Simulation summary

[r²SCAN+rVV10//rev-vdW-DF2] N2 adsorbed on Ir(111) precovered with 1.9 hfac per nm², 1.61 nm² cell, hfac: hexafluoroacetylacetonate (remark: the same calculation in rev-vdW-DF2 missed its lab check on clean surfaces; the clean surface's cell may differ in width): weakening of adsorption relative to the clean surface (positive if weaker) = 0.15 eV
[rev-vdW-DF2] Rh(acac)(CO)2 adsorbed on Rh(211) precovered with 5.6 CH3 per nm², 1.78 nm² cell, acac: acetylacetonate (remark: this method missed its lab check on clean surfaces; an adsorbed state may be short-lived): weakening of adsorption relative to the clean surface (positive if weaker) = 1.78 eV
[rev-vdW-DF2] SiH₂I₂ adsorbed on Si-terminated Mo₃Si(110) precovered with 14.8 F per nm², lateral cell area: 1.35 nm² (remark: this method missed its lab check on clean surfaces; the surface itself rearranges; the layer rearranges into a lower form than its reference; an adsorbed state may be short-lived; it may split as it lands; may include a further rebuilding of the surface; it binds differently on the clean surface): weakening of adsorption relative to the clean surface (positive if weaker) = 1.50 eV
[rev-vdW-DF2] chd adsorbed on Ru(0001) precovered with 1.3 dmpd per nm², 1.59 nm² cell, chd: 1,3-cyclohexadiene, dmpd: 2,4-dimethylpentadienyl (remark: this method missed its lab check on clean surfaces; the clean surface's cell may differ in width): weakening of adsorption relative to the clean surface (positive if weaker) = 0.35 eV
[optB88-vdW//rev-vdW-DF2] adsorbed H₂ on the mixed Ru/Si-terminated (110) surface of CsCl-type RuSi with a precoverage of 14.4 Si atoms per nm², lateral cell area: 0.97 nm² (remark: the same calculation in rev-vdW-DF2 missed its lab check on clean surfaces; it binds differently on the clean surface): weakening of adsorption relative to the clean surface (positive if weaker) = 0.19 eV
[rev-vdW-DF2] CH2 adsorbed on Mo(110) precovered with 2.3 (Cp) per nm², 1.75 nm² cell (remark: this method missed its lab check on clean surfaces; the clean surface's cell may differ in width): weakening of adsorption relative to the clean surface (positive if weaker) = -0.01 eV
[rev-vdW-DF2] TaBr₅ adsorbed on Si-terminated TaSi₂(101̄2) precovered with 13.8 H per nm², lateral cell area: 1.53 nm² (remark: this method missed its lab check on clean surfaces; it may split as it lands; an adsorbed state may be short-lived; the clean surface was searched harder than the layer; it binds differently on the clean surface): weakening of adsorption relative to the clean surface (positive if weaker) = 1.08 eV
[rev-vdW-DF2] SiH₃Cl on Ni/Si-terminated NiSi(111) + 1.3 iPr-amd/nm² precoverage, 1.54 nm² cell, iPr-amd: N,N'-diisopropylacetamidinate (remark: this method missed its lab check on clean surfaces; an adsorbed state may be short-lived; the clean surface's cell may differ in width): weakening of adsorption relative to the clean surface (positive if weaker) = -0.13 eV
[RPBE//rev-vdW-DF2] Ni(CO)₄ adsorbed at 3.8 CO nm⁻² precoverage on the Ni-terminated δ-Ni₂Si(100) surface (axes b<a<c), lateral cell area: 1.05 nm² (remark: the same calculation in rev-vdW-DF2 missed its lab check on clean surfaces; the layer rearranges into a higher form than its reference, and a lower one may exist; it may split as it lands; an adsorbed state may be short-lived): weakening of adsorption relative to the clean surface (positive if weaker) = 0.70 eV
[rev-vdW-DF2] Pt(CH3)3Cp adsorbed on Si-terminated PtSi(011) (axes b < a < c) precovered with 5.7 Cl per nm², 1.58 nm² cell (remark: this method missed its lab check on clean surfaces; it binds differently on the clean surface): weakening of adsorption relative to the clean surface (positive if weaker) = 0.40 eV
[rev-vdW-DF2] atomic H adsorbed on Co/Si-terminated CoSi(100) precovered with 1.3 iPr-amd per nm², 1.56 nm² cell, iPr-amd: N,N'-diisopropylacetamidinate (remark: this method missed its lab check on clean surfaces; the clean surface's cell may differ in width): weakening of adsorption relative to the clean surface (positive if weaker) = -0.02 eV
[rev-vdW-DF2] ScCl₃ adsorbed on the C₂H₅-precovered (5.2 nm⁻²), Al/Sc-terminated Al₃Sc(111) surface, lateral cell area: 1.16 nm² (remark: this method missed its lab check on clean surfaces; it binds differently on the clean surface): weakening of adsorption relative to the clean surface (positive if weaker) = 1.74 eV
[rev-vdW-DF2] Al(CH3)3 adsorbed on Al-terminated γ-TiAl(110) precovered with 8.8 CH3 per nm², lateral cell area: 1.37 nm² (remark: this method missed its lab check on clean surfaces; the surface itself rearranges; an adsorbed state may be short-lived; it may split as it lands; the layer has a lower arrangement that the search missed; the search may have missed a lower arrangement of the layer; may include a further rebuilding of the surface; the layer is metastable; it binds differently on the clean surface): weakening of adsorption relative to the clean surface (positive if weaker) = 0.50 eV
[optB88-vdW//rev-vdW-DF2] WOF4 adsorbed on Si-terminated tetragonal WSi2(112) precovered with 5.6 I per nm², 1.24 nm² cell (remark: the same calculation in rev-vdW-DF2 missed its lab check on clean surfaces; the surface itself rearranges; the layer has a lower arrangement that the search missed; may include a further rebuilding of the surface; it binds differently on the clean surface): weakening of adsorption relative to the clean surface (positive if weaker) = 0.13 eV
[optB88-vdW//rev-vdW-DF2] SiH3Cl adsorbed on Si-terminated C54-TiSi2(111) precovered with 3.7 N(CH3)2 per nm², 1.36 nm² cell (remark: the same calculation in rev-vdW-DF2 missed its lab check on clean surfaces; an adsorbed state may be short-lived; it may split as it lands; a pose with a barely broken bond is lower): weakening of adsorption relative to the clean surface (positive if weaker) = -0.05 eV
[r²SCAN+rVV10//rev-vdW-DF2] Si₂H₆ adsorbed on Si-terminated IrSi(011) (axes b < a < c) precovered with 7.6 Si per nm², lateral cell area: 1.57 nm² (remark: the same calculation in rev-vdW-DF2 missed its lab check on clean surfaces; an adsorbed state may be short-lived; it may split as it lands; it binds differently on the clean surface): weakening of adsorption relative to the clean surface (positive if weaker) = 0.07 eV
[optB88-vdW//rev-vdW-DF2] H2 adsorbed on Si-terminated MnP-type RhSi(011) (axes b < a < c) precovered with 8.8 Cl per nm², 1.58 nm² cell (remark: the same calculation in rev-vdW-DF2 missed its lab check on clean surfaces; it binds differently on the clean surface): weakening of adsorption relative to the clean surface (positive if weaker) = -0.02 eV
[optB88-vdW//rev-vdW-DF2] SiH3SiH2 adsorbed on Si-terminated CoSi2(111) precovered with 2.7 Me-amd per nm², 1.49 nm² cell, Me-amd: N,N'-dimethylacetamidinate (remark: the same calculation in rev-vdW-DF2 missed its lab check on clean surfaces; the layer rearranges into a higher form than its reference, and a lower one may exist; a bond is so stretched that an adsorbate may be little more than its pieces; the layer has a lower arrangement that the search missed; the clean surface was searched harder than the layer; the clean surface's cell may differ in width): weakening of adsorption relative to the clean surface (positive if weaker) = 0.35 eV